With r²SCAN molecular dynamics, we obtain for one impact of a neutral 75 eV Ar atom on (100)-oriented silicon with 13.5 × 10¹⁴ fluorine atoms/cm² added to its bare p(2×2) asymmetric-dimer surface (incident along the normal, aimed at a point 0.1 Å from the middle of the widest gap between the top atoms, on a line that passes 1.44 Å from F 0.5 Å below the top and 0.89 Å from Si 3.5 Å below the top, slab at 0 K, depths below the host's highest atom, negative above it) (remark: one trajectory, not a mean) an E<sub>kin</sub>,proj(t = 511.3 fs) of 0.10 eV.
With r²SCAN molecular dynamics, we obtain for one impact of a neutral 25 eV Ne atom on amorphous SiO2 with 1.4 free OH per nm² (incident along the normal, aimed at a point 0.1 Å from the highest Si atom, on a line that passes 1.28 Å from O at the top and 1.96 Å from H 0.1 Å above the top, slab at 0 K, at the moment of the greatest force on the projectile) (remark: the total energy wasn't well conserved; one trajectory, not a mean; a learned potential made the glass) a projectile kinetic energy of 5.71 eV.
With r²SCAN molecular dynamics, we obtain for one impact of a neutral 5 eV H atom on β-Si<sub>3</sub>N<sub>4</sub>(0001) (clean, reconstructed surface) (incident along the normal, aimed at a point 0.1 Å from the highest Si atom, on a line that passes 0.10 Å from Si 0.6 Å below the top and 1.66 Å from N at the top, slab at 0 K, depths below the host's highest atom, negative above it) (remark: one trajectory, not a mean) an E<sub>kin</sub>,proj(t = 0.3 fs) of 5.05 eV, an E<sub>kin</sub>,proj(t = 2.3 fs) of 5.10 eV, an E<sub>kin</sub>,proj(t = 4.3 fs) of 5.18 eV, an E<sub>kin</sub>,proj(t = 6.4 fs) of 3.09 eV, an E<sub>kin</sub>,proj(t = 7.6 fs) of 0.08 eV and an E<sub>kin</sub>,proj(t = 10.1 fs) of 4.51 eV.
With r²SCAN molecular dynamics, we obtain for one impact of a neutral 25 eV F atom on free-standing single-layer hexagonal BN (incident along the normal, on a line that passes 0.71 Å from B at the top and 0.73 Å from N at the top, slab at 0 K, depths below the host's highest atom, negative above it) (remark: one trajectory, not a mean) an E<sub>kin</sub>,proj(t = 49.5 fs) of 0.90 eV, an E<sub>kin</sub>,proj(t = 76.5 fs) of 0.19 eV, an E<sub>kin</sub>,proj(t = 134.2 fs) of 0.55 eV, an E<sub>kin</sub>,proj(t = 226.3 fs) of 0.59 eV, an E<sub>kin</sub>,proj(t = 303.9 fs) of 0.74 eV and an E<sub>kin</sub>,proj(t = 416.8 fs) of 0.23 eV.